r2SCAN+D4 gives a neutral aluminum-on-antimony antisite (Al_Sb) in Al3 As2 Sb1 [I-4m2] (30-atom cell) a cell spin magnetic moment of 2 Bohr magnetons and a maximum local spin moment of 0.163 Bohr magnetons. DFT (PBEsol) predicts that Al6 In1 N8 Sc1 [Cm] has a cell volume per atom of 11.5 A^3/atom. PBE+D3(BJ) gives Ag1 Br8 Ga2 Na1 [Amm2] a ΔE_f of -1.05 eV per atom. DFT (PBEsol) gives the neutral oxygen vacancy (V_O) (6-fold site) in O6 Sr2 Ti1 Zr1 [I4/m] (30-atom cell) (remark: doubtful) a cell spin magnetic moment of 0.385 Bohr magnetons and a maximum local spin moment of 0.053 Bohr magnetons. HSE06 hybrid DFT gives Al1 B3 P4 [P-4m2] a calculated widest DOS gap near the Fermi level E_F of 1.182 eV and a calculated E_LUMO − E_HOMO of 1.182 eV. TPSS predicts that the (0001) surface of ilmenite-type ZnTiO3 [R-3] (9.4 Å film) has an ionization potential (IP) of 6.36 eV. DFT (PBE) gives Ba2 Nb1 O6 Ti1 [P4/mmm] an a-axis length of 4.086 Å, a cell length c of 8.167 Å, a D_calc of 6.229 g/cc, a mean distance to the closest neighbouring atom of 2.198 Å and an average bond length from Ba to its 12 closest atoms of 2.889 Å. DFT (PBEsol) predicts that monoclinic AlNbO4 [C2/m] has an average bond length from Nb to its 6 closest atoms of 2.012 Å.